We ran PBEsol ΔSCF on r2SCAN+rVV10 geometries on a surface Hf atom (bonded to 6 O, and to N of the adsorbate; 1.7 Å below the adsorbate-free surface's top heavy atom; one of 2 alike) beside intact adsorbed Hf(NEtMe)4 on hydroxylated monoclinic HfO2 (-111) facet with 2.3 terminal OH and 2.3 μ-OH groups per nm² (coverage 0.76 per nm²) (remark: its lab check passed, but had no case like this; its calibration, in a metal, may not carry over; less sure for a transition metal in a compound) and found that its Hf 4f7/2 core-electron binding energy (CEBE) from the adsorbate-free substrate's vacuum level on a scale anchored to one measured line is 20.90 eV.